First-principles data

Crystal  Space group  System  Functional  Calculated band gap [eV]  observed
alpha-quartz SiO2  P3221  -  PBE+D3(BJ)  5.78  band gap 9.0 eV (quartz, approximate)
Al4Sb3Bi  P-4m2  -  PW91  0.76  -
monoclinic aluminium monoselenide  C2/m  freestanding sheet, 4 layers  r2SCAN+D4  1.66  -
rhombohedral PbCdSSe(11-20) surface  R3m  4.1 Å film  HSE06@PBE  2.59  -
orthorhombic yttrium sesquioxide  Pccn  -  PBEsol  3.09  Y2O3 (Ia-3): band gap 5.6 eV (approximate value)
monoclinic GaSr4LiAs4  Cm  -  HSE06@PBE  0.59  -
wurtzite gallium monoarsenide(11-20) surface  P63mc  10.0 Å film  PBE+D3  1.23  bulk GaAs (zincblende, F-43m): band gap 1.42 eV (298 K)
zincblende gallium monophosphide  -  -  PBEsol  1.52  band gap 2.24 eV (300 K)